Ge(OMe)4 adsorbed on bare Cu(111), 1.14 intact molecules per nm² by r2SCAN+rVV10 (remark: at best metastable, as a reacted form is lower in r2SCAN+rVV10) → minimum Ge-Cu distance between adsorbate Ge and surface Cu 2.35 Å, minimum O-Cu distance between adsorbate O and surface Cu 1.99 Å, largest adsorption-induced change in Ge-O bond length 0.298 Å, largest adsorption-induced change in C-H bond length 0.021 Å, largest adsorption-induced change in C-O bond length -0.020 Å